Calculated properties

GdSiBO5 (P31, trigonal)
functional: HSE06
theoretical direct gap E_g^dir: 7.16 eV
theoretical E_g^SOC: 7.00 eV